Computed values

We ran HSE03 on Al6Sb5P [Cm] (remark: doubtful: it includes the strain energy of another functional's geometry) and found that its alloy formation enthalpy from the F-43m parent compounds AlP and AlSb is 26.77 meV per atom.